Calculated properties

DFT-r2SCAN predicts that the (11-20) Pb₃SSn₂Te₄ surface (space group R3m, rhombohedral) (film 4.4 angstroms in thickness) has a surface energy of 0.2 J/m².
MACE-MPA-0 (machine-learned potential) gives the (100) surface of Ca5LaN4 (space group C2/m) (7.6 Å film) a surface energy of 0.5 J/m².